AlTi3Zr2 [P-62c, hexagonal], neutral titanium-on-zirconium antisite, 36-atom supercell, elemental reference states
functional: PET-OMat-S (machine-learned potential)
ΔEf: 0.14 eV

NbPtB [Cmcm], neutral O interstitial, 30-atom cell, from the pure elements
functional: DFT-HSE06
remark: doubtful: it includes the strain energy of another functional's geometry
ΔEf: 0.89 eV

Ag5Au6In [Immm, orthorhombic]
functional: DFT-PBEsol
bulk modulus K: 140 GPa

AlNi5Se2 [I4/mmm, tetragonal], isolated sheet, number of layers: 3
functional: r²SCAN+rVV10
near-Fermi-level density of states (DOS, window half-width ≈ 0.2 eV): 0.457 states/eV per atom